When Mg2Sb in Fm-3m is calculated with SevenNet-0 (machine-learned potential), the bulk elastic modulus is 36 GPa. We ran DFT (PBEsol) on PdSnSb2 in R3m (+1.5% shear strain between [11-20] and [1-100]) and found that its calculated E_g is 0.00 eV. When Ge3Sn in P-6m2, no. 187 is calculated with PET-OMat-S (machine-learned potential), the formation energy per atom is 0.05 eV per atom. We ran PET-OMAD-S+D3(BJ) (machine-learned potential) on Pb2HfTiO6 in I4mm, no. 107 (-2% biaxial strain in the (100) plane) and found that its average volume per atom is 12.5 Å³/atom. We ran PBE+U on Cs3FeF5 in P4/mbm, no. 127 and found that its cell parameter a is 8.010 Å and its c lattice constant is 6.852 Å. We ran DFT (PBEsol) on Ti4GeSi7 in C2, no. 5 (-1.5% uniaxial strain along [001]) and found that its average volume per atom is 13.9 Å³/atom. We ran DFT-LDA on BiSb in R3m (+3% uniaxial strain along [0001]) and found that its average volume per atom is 31.8 Å³/atom. When SnHfS2Se2 in P-3m1, no. 164 is calculated with DFT-LDA (remark: doubtful: it includes the strain energy of another functional's geometry), the formation energy per atom is -0.92 eV per atom.